Computed values

Compound  Case  Theory  Remark  C_Q(¹⁷O) [MHz]  Quadrupole asymmetry parameter η
amorphous InGaZnO4 of low density (5.24 g/cm³)  O atom (bonded to 1 In, 1 Ga and 1 Zn; 1.92 Å from the defect) at interstitial H (charge -1; as a hydroxyl; nearest metals Ga at 2.4 Å, Zn at 2.5 Å, Zn at 2.5 Å, In at 2.6 Å and In at 3.1 Å)  r2SCAN  such values missed their lab check; a learned potential made the glass; metals trap two of the electrons, and in HSE06 such forms are almost never as stable as charge +1; includes a lasting rearrangement of the glass  4.15  0.75